First-principles data

r2SCAN+rVV10 run on hydroxylated cubic bixbyite Y2O3(111) (3.1 bridging OH/nm²), Cl atom (in Cl3Hf; bonded to Hf, and to Y of the surface; one of 2 alike) of reacted HfCl4 (split into Cl3Hf (on O and Y) and Cl (on Y)), adsorbate coverage of 0.52 per nm² (remark: other products may be lower) finished: Cl-Hf bond distance = 2.54 angstrom, Cl(adsorbate)-Y(surface) bond distance = 2.90 angstrom, vertical distance above the highest heavy atom of the adsorbate-free surface = 1.7 angstrom
r2SCAN+rVV10 run on Si0.5Ge0.5(100) passivated with OH on the Si end and H on the Ge end of every dimer, switching sides from one dimer to the next in the row, Cl atom (bonded to Hf; one of 4 alike) of intact adsorbed HfCl4, adsorbate coverage of 0.82 per nm² (remark: one random arrangement of the alloy) finished: Cl-Hf bond distance = 2.34 angstrom, vertical distance above the highest heavy atom of the adsorbate-free surface = 2.8 angstrom